DFT results

With r2SCAN meta-GGA, we obtain for P₂I₂O₉ (space group Cc) an average volume of phosphorus atoms by Bader partitioning of 2.9 Å^3, an average volume of iodine atoms by Bader partitioning of 20.0 Å^3 and an average volume of oxygen atoms by Bader partitioning of 16.4 Å^3.
With r2SCAN+U+rVV10, we obtain for CoSb₂F₁₂ (cobalt(II) hexafluoroantimonate) (space group P1̄) an average volume of cobalt atoms by Bader partitioning of 9.1 Å^3, an average volume of antimony atoms by Bader partitioning of 8.3 Å^3 and an average volume of fluorine atoms by Bader partitioning of 13.9 Å^3.
With r2SCAN meta-GGA, we obtain for Au₆ZnSn (space group C2/m) an average volume of gold atoms by Bader partitioning of 19.6 Å^3, an average volume of zinc atoms by Bader partitioning of 12.0 Å^3 and an average volume of tin atoms by Bader partitioning of 17.4 Å^3.
With r2SCAN meta-GGA, we obtain for Sr₁₀InRu₄O₂₀ (space group I4/m) an average volume of strontium atoms by Bader partitioning of 16.6 Å^3, an average volume of indium atoms by Bader partitioning of 10.2 Å^3, an average volume of ruthenium atoms by Bader partitioning of 10.0 Å^3 and an average volume of oxygen atoms by Bader partitioning of 13.8 Å^3.
With r2SCAN meta-GGA, we obtain for Co₂NiGa₃ (space group P3̄m1) an average volume of cobalt atoms by Bader partitioning of 12.0 Å^3, an average volume of nickel atoms by Bader partitioning of 12.2 Å^3 and an average volume of gallium atoms by Bader partitioning of 11.7 Å^3.
Calculations on Tl₃NpSn₂S₆ (space group C2/m) with r2SCAN+rVV10 yield an average volume of thallium atoms by Bader partitioning of 29.8 Å^3, an average volume of neptunium atoms by Bader partitioning of 19.2 Å^3, an average volume of tin atoms by Bader partitioning of 20.2 Å^3 and an average volume of sulfur atoms by Bader partitioning of 27.2 Å^3.
With r2SCAN+rVV10, we obtain for KBaPSe₄ (space group Pnma) an average volume of potassium atoms by Bader partitioning of 23.2 Å^3, an average volume of barium atoms by Bader partitioning of 27.0 Å^3, an average volume of phosphorus atoms by Bader partitioning of 14.3 Å^3 and an average volume of selenium atoms by Bader partitioning of 37.2 Å^3.
With r2SCAN+rVV10, we obtain for C₁₇H₁₄ClNO₂ (space group P1̄) an average volume of carbon atoms by Bader partitioning of 10.1 Å^3, an average volume of hydrogen atoms by Bader partitioning of 6.3 Å^3, an average volume of oxygen atoms by Bader partitioning of 13.6 Å^3, an average volume of nitrogen atoms by Bader partitioning of 14.6 Å^3 and an average volume of chlorine atoms by Bader partitioning of 31.5 Å^3.
With r2SCAN meta-GGA, we obtain for Sc₂PdSi₃ (space group Cm) an average volume of scandium atoms by Bader partitioning of 11.0 Å^3, an average volume of palladium atoms by Bader partitioning of 20.6 Å^3 and an average volume of silicon atoms by Bader partitioning of 18.3 Å^3.
With r2SCAN+U, we obtain for Sr2SmCu2NbO8 (space group I4/mcm) an average volume of strontium atoms by Bader partitioning of 16.3 Å^3, an average volume of samarium atoms by Bader partitioning of 14.3 Å^3, an average volume of copper atoms by Bader partitioning of 9.5 Å^3, an average volume of niobium atoms by Bader partitioning of 8.8 Å^3 and an average volume of oxygen atoms by Bader partitioning of 12.6 Å^3.
Calculations on AgAu5Al2 (space group Immm) with r2SCAN meta-GGA yield an average volume of silver atoms by Bader partitioning of 17.6 Å^3, an average volume of gold atoms by Bader partitioning of 20.8 Å^3 and an average volume of aluminum atoms by Bader partitioning of 7.9 Å^3.
With r2SCAN meta-GGA, we obtain for Tb₂Ni₁₂P₇ (space group P6̄) an average volume of terbium atoms by Bader partitioning of 14.7 Å^3, an average volume of nickel atoms by Bader partitioning of 10.5 Å^3 and an average volume of phosphorus atoms by Bader partitioning of 14.4 Å^3.
Calculations on LiAsSe2 (space group Cc) with r2SCAN meta-GGA yield an average volume of lithium atoms by Bader partitioning of 4.1 Å^3, an average volume of arsenic atoms by Bader partitioning of 20.5 Å^3 and an average volume of selenium atoms by Bader partitioning of 33.2 Å^3.
Calculations on LaRhHg (space group Cmcm) with r2SCAN meta-GGA yield an average volume of lanthanum atoms by Bader partitioning of 21.5 Å^3, an average volume of rhodium atoms by Bader partitioning of 22.1 Å^3 and an average volume of mercury atoms by Bader partitioning of 27.1 Å^3.
Calculations on Y₂NiP (space group P2₁/m) with r2SCAN meta-GGA yield an average volume of yttrium atoms by Bader partitioning of 16.4 Å^3, an average volume of nickel atoms by Bader partitioning of 22.7 Å^3 and an average volume of phosphorus atoms by Bader partitioning of 25.9 Å^3.
With r2SCAN+rVV10, we obtain for CsNa₂AgCl₄ (space group Cmcm) an average volume of cesium atoms by Bader partitioning of 36.1 Å^3, an average volume of sodium atoms by Bader partitioning of 9.8 Å^3, an average volume of silver atoms by Bader partitioning of 21.3 Å^3 and an average volume of chlorine atoms by Bader partitioning of 34.4 Å^3.
Calculations on Sc4CN (space group P2/m) with r2SCAN meta-GGA yield an average volume of scandium atoms by Bader partitioning of 16.3 Å^3, an average volume of carbon atoms by Bader partitioning of 18.8 Å^3 and an average volume of nitrogen atoms by Bader partitioning of 15.4 Å^3.
Calculations on CaRhO3 (space group P6322) with r2SCAN meta-GGA yield an average volume of calcium atoms by Bader partitioning of 12.1 Å^3, an average volume of rhodium atoms by Bader partitioning of 11.1 Å^3 and an average volume of oxygen atoms by Bader partitioning of 14.5 Å^3.
Calculations on Dy₃Ni₆Si₂ (space group Im3̄m) with r2SCAN meta-GGA yield an average volume of dysprosium atoms by Bader partitioning of 16.6 Å^3, an average volume of nickel atoms by Bader partitioning of 13.4 Å^3 and an average volume of silicon atoms by Bader partitioning of 16.4 Å^3.
With r2SCAN meta-GGA, we obtain for K₂(PF₆)F₂ (space group C2/m) an average volume of potassium atoms by Bader partitioning of 19.4 Å^3, an average volume of phosphorus atoms by Bader partitioning of 2.1 Å^3 and an average volume of fluorine atoms by Bader partitioning of 15.7 Å^3.
With r2SCAN meta-GGA, we obtain for Ca₂Au₄Ga₃Sb (space group P4̄m2) an average volume of calcium atoms by Bader partitioning of 14.9 Å^3, an average volume of gold atoms by Bader partitioning of 27.1 Å^3, an average volume of gallium atoms by Bader partitioning of 16.9 Å^3 and an average volume of antimony atoms by Bader partitioning of 25.7 Å^3.
With r2SCAN+rVV10, we obtain for C₁₄H₁₂Fe₂N₂O₆ (space group P2₁/c) an average volume of nitrogen atoms by Bader partitioning of 10.7 Å^3, an average volume of hydrogen atoms by Bader partitioning of 6.7 Å^3, an average volume of iron atoms by Bader partitioning of 9.2 Å^3, an average volume of carbon atoms by Bader partitioning of 10.0 Å^3 and an average volume of oxygen atoms by Bader partitioning of 19.9 Å^3.
Calculations on Pd₃AgZn₄ (space group Pmmm) with r2SCAN meta-GGA yield an average volume of palladium atoms by Bader partitioning of 17.1 Å^3, an average volume of silver atoms by Bader partitioning of 16.8 Å^3 and an average volume of zinc atoms by Bader partitioning of 11.6 Å^3.
Calculations on Y₆Ni₂Zn (space group Immm) with r2SCAN meta-GGA yield an average volume of yttrium atoms by Bader partitioning of 21.9 Å^3, an average volume of nickel atoms by Bader partitioning of 27.1 Å^3 and an average volume of zinc atoms by Bader partitioning of 37.2 Å^3.
Calculations on Au₁₃Ga₂ (space group P1̄) with r2SCAN meta-GGA yield an average volume of gold atoms by Bader partitioning of 18.9 Å^3 and an average volume of gallium atoms by Bader partitioning of 12.0 Å^3.
With r2SCAN meta-GGA, we obtain for Ba2As6O11 (space group P1) an average volume of barium atoms by Bader partitioning of 24.2 Å^3, an average volume of arsenic atoms by Bader partitioning of 17.9 Å^3 and an average volume of oxygen atoms by Bader partitioning of 15.0 Å^3.
With r2SCAN meta-GGA, we obtain for In₅Al (space group I4/mcm) an average volume of indium atoms by Bader partitioning of 26.9 Å^3 and an average volume of aluminum atoms by Bader partitioning of 18.4 Å^3.
With r2SCAN+rVV10, we obtain for Pd(BF₄)F (space group C2/c) an average volume of palladium atoms by Bader partitioning of 16.5 Å^3, an average volume of boron atoms by Bader partitioning of 1.0 Å^3 and an average volume of fluorine atoms by Bader partitioning of 13.8 Å^3.
With r2SCAN+rVV10, we obtain for K₂Tl₂HgBr₆ (space group C2/m) an average volume of potassium atoms by Bader partitioning of 21.7 Å^3, an average volume of thallium atoms by Bader partitioning of 33.2 Å^3, an average volume of mercury atoms by Bader partitioning of 21.6 Å^3 and an average volume of bromine atoms by Bader partitioning of 40.2 Å^3.
Calculations on NaCuUS3 (space group Cmcm) with r2SCAN meta-GGA yield an average volume of sodium atoms by Bader partitioning of 10.2 Å^3, an average volume of copper atoms by Bader partitioning of 13.1 Å^3, an average volume of uranium atoms by Bader partitioning of 19.3 Å^3 and an average volume of sulfur atoms by Bader partitioning of 29.2 Å^3.
With r2SCAN meta-GGA, we obtain for Cu₃Au₁₂In (space group P4/mmm) an average volume of copper atoms by Bader partitioning of 11.5 Å^3, an average volume of gold atoms by Bader partitioning of 18.1 Å^3 and an average volume of indium atoms by Bader partitioning of 15.1 Å^3.
Calculations on Ca2HgUS6 (space group R3) with r2SCAN+rVV10 yield an average volume of calcium atoms by Bader partitioning of 13.5 Å^3, an average volume of mercury atoms by Bader partitioning of 25.7 Å^3, an average volume of uranium atoms by Bader partitioning of 17.4 Å^3 and an average volume of sulfur atoms by Bader partitioning of 30.9 Å^3.